DFT results

Crystal  Space group  Case  Theory  Work function [eV]
AlLa3Mg  Cmcm, No. 63  (0 0 1) facet, slab thickness = 5.4 Å  HSE06  3.07
cobalt metal  -  (0001)-cut slab, around 10 angstroms thick, outermost cobalt swapped out for iridium  r2SCAN  5.30
BIr4Mg2Sc2  I4/mmm, No. 139  (1 0 1) facet, slab thickness = 4.7 Å  PBEsol  4.33
AuBaMg  P4/nmm, No. 129  (1 0 1) facet, slab thickness = 11.9 Å  LDA  3.54